First-principles data

amorphous SiO<sub>2</sub> with 4.1 OH per 100 Å² of surface, GeCl4 adsorbed, 1.45 nm² cell by HSE06-D3(BJ)//r²SCAN+rVV10 (remark: not checked against measurements; one patch of a glass that a learned potential made; the reference surface relaxed to a lower form; the slab has a lower form) => adsorption energy of the intact molecule, negative when bound -0.77 eV